Computed values

r2SCAN gives an extra N atom in amorphous Ru70Ta30 (in one cell, at the highest saddle of the easiest endless path, with nearby atoms Ru 1.94, Ru 2.00, Ru 2.00, Ta 2.27, Ta 2.46, Ta 2.60 Å away) (remark: a learned potential made the glass) an imaginary vibrational frequency of N in the fixed host (lowest of three modes) of 153 cm⁻¹, a vibrational frequency of N in the fixed host (middle of three modes) of 403 cm⁻¹ and a vibrational frequency of N in the fixed host (highest of three modes) of 691 cm⁻¹.